First-principles data

| crystal | space group | case | method | result |
|---|---|---|---|---|
| monoclinic TeSe$_{5}$ (100) | C2 | - | r²SCAN+rVV10 | E$_{surf}$ 0.2 J/m² |
| hexagonal Ta$_{2}$WC$_{3}$ (10-10) | P6$_{3}$mc | - | r²SCAN | work function Φ 4.1 eV |
| ReRu2Ir | Cmcm | compare: mixture | BEEF-vdW | energy of formation ΔE$_{f}$ at the BEEF-vdW level -0.172 eV per atom; BEEF-vdW ensemble standard deviation of the formation energy 0.024 eV per atom; ensemble uncertainty of the reaction energy for formation from the competing phases 4 meV per atom; fraction of ensemble samples in which its formation from the competing phases is energetically favourable 100 % |
| rhombohedral InAlO$_{2}$ | R-3m | - | r²SCAN | mass density 6.16 g cm⁻³; decomposition energy ΔE$_{d}$ (compound minus competing phases) 66 meV per atom; cohesive energy E$_{c}$ 5.31 eV per atom; electronic density of states at the Fermi level N(E$_{F}$) 0.00 per eV per atom |
| cubic K$_{3}$SbO$_{3}$ | P2$_{1}$3 | - | HSE06 | calculated minimum direct band gap 4.48 eV; calculated electronic band gap E$_{g}$ with SOC included 4.46 eV |
| monoclinic Ag$_{2}$Ru$_{2}$O$_{7}$ | C2/c | - | r²SCAN | mass density 6.97 g cm⁻³; cohesive energy E$_{c}$ 4.22 eV per atom; electronic density of states at the Fermi level N(E$_{F}$) 0.39 per eV per atom |
| MnTi6SnO16 | Cmm2 | - | r²SCAN+U | maximum local moment m$_{max}$ 2.61 Bohr magnetons; saturation magnetization 0.00 T; ferromagnetic stabilization energy relative to the lowest competing magnetic order -4 meV per magnetic atom |
| tetragonal CrB$_{2}$O$_{6}$ | I-42m | - | r²SCAN+rVV10 | magnetic moment per atom 0.0 Bohr magnetons per atom |